Calculated properties

We ran LAK on r²SCAN geometries on an O atom (bonded to 4 Zn; 3.56 Å from the defect) at an O vacancy holding two H (charge +2; as one H on metal and a hydroxyl; the missing O was bonded to 1 Ga and 3 Zn; nearest metals Ga at 1.7 Å, Zn at 2.0 Å, Zn at 2.1 Å, Zn at 2.4 Å and Ga at 3.3 Å) in amorphous oxide with a metal composition of In:Ga:Zn = 1:3:6 (remark: such values missed their lab check; a learned potential made the glass; includes a lasting rearrangement of the glass) and found that its ¹⁷O quadrupole coupling C_Q (eQV_zz/h) is 1.73 MHz.
We ran LAK on r²SCAN geometries on an O atom (bonded to 2 In and 2 Zn at 2.00 to 2.35 Å) in low-density amorphous structure of InGaZnO4 at 5.24 grams per cubic centimetre (pristine, quenched model 7) (remark: such values missed their lab check; a learned potential made the glass; the sign means little, as η is near 1) and found that its ¹⁷O quadrupole coupling C_Q (eQV_zz/h) is -1.73 MHz.
When an O atom (neighbours In at 2.03 Å (which has 4 O), In at 2.08 Å (6 O), In at 2.09 Å (5 O); 2.72 Å from the defect) at an O vacancy holding one H (charge +1; as H on metal; the missing O was bonded to 4 In; nearest metals In at 2.0 Å, In at 2.1 Å, In at 2.4 Å, In at 2.4 Å and In at 3.7 Å) in In2O3 with an amorphous structure is calculated with DFT (r2SCAN) (remark: such values missed their lab check; a learned potential made the glass), the ¹⁷O quadrupole coupling C_Q (eQV_zz/h) is 4.86 MHz and the quadrupolar asymmetry is 0.56.
We ran DFT (r2SCAN) on an O atom (bonded to 3 Ga and 1 Zn; 3.05 Å from the defect) at an O vacancy (charge +2; the missing O was bonded to 1 In and 2 Ga; nearest metals In at 1.8 Å, Ga at 2.1 Å, Ga at 2.9 Å, Zn at 3.2 Å and Ga at 3.3 Å) in amorphous oxide with a metal composition of In:Ga:Zn = 1:2:1 (remark: such values missed their lab check; a learned potential made the glass) and found that its ¹⁷O quadrupole coupling C_Q (eQV_zz/h) is 3.93 MHz and its quadrupolar asymmetry is 0.56.
When an O atom (bonded to 1 In and 2 Zn; 2.54 Å from the defect) at interstitial H (charge -1; as H on metal; nearest metals Zn at 1.8 Å, Zn at 1.9 Å, In at 2.1 Å, Zn at 2.9 Å and Zn at 3.0 Å) in non-crystalline In-Zn oxide of metal composition In:Zn = 1:3 is calculated with LAK on r²SCAN geometries (remark: such values missed their lab check; a learned potential made the glass; usually not the lowest form at this charge), the ¹⁷O quadrupole coupling C_Q (eQV_zz/h) is 5.02 MHz.
When an O atom (bonded to 1 In, 2 Ga and 1 Zn at 1.87 to 2.24 Å) in amorphous oxide with a metal composition of In:Ga:Zn = 2:2:1 (pristine, quenched model 3) is calculated with r²SCAN with semicore states (remark: such values missed their lab check; a learned potential made the glass), the ¹⁷O quadrupole coupling C_Q (eQV_zz/h) is 3.46 MHz.
We ran LAK on r²SCAN geometries on an O atom (bonded to 2 In and 2 Zn; 2.90 Å from the defect) at an O vacancy holding two H (charge 0; as two H on metals; the missing O was bonded to 4 In; nearest metals In at 2.1 Å, In at 2.2 Å, In at 2.2 Å, In at 2.3 Å and Zn at 3.5 Å) in non-crystalline In-Zn oxide of metal composition In:Zn = 1:1 (remark: such values missed their lab check; a learned potential made the glass; the sign means little, as η is near 1) and found that its ¹⁷O quadrupole coupling C_Q (eQV_zz/h) is 3.45 MHz.
We ran HSE06 on r²SCAN geometries on an O atom (bonded to 1 In, 1 Ga and 1 Zn at 1.85 to 2.11 Å) in amorphous In-Ga-Zn oxide (In:Ga:Zn = 1:3:2) (defect-free, quenched sample 2) (remark: such values missed their lab check; a learned potential made the glass) and found that its ¹⁷O quadrupole coupling C_Q (eQV_zz/h) is 5.08 MHz.